First-principles data

| Formula | Space group | Case | Theory | Remark | Highest stable charge q [e] | Lowest value of q among the stable charge states [e] |
|---|---|---|---|---|---|---|
| ordered Mg0.25Zn0.75Se | P-43m | Zr_{Zn} center, ordered alloy | r2SCAN with HSE06 band edges | - | 2 | 0.00 |
| ordered Ga0.25Al0.75P | P-43m | Li_{i} center, ordered alloy | HSE06 | a lower state may be missing; this method missed its lab check | 1 | 0.00 |